Compound; Space group; Case; Functional; Lowest optical phonon at the zone centre (negative if imaginary) [cm⁻¹]
Pt2Cu5Ni; I4/mmm; +2% biaxial strain in the (100) plane; r²SCAN; 56.24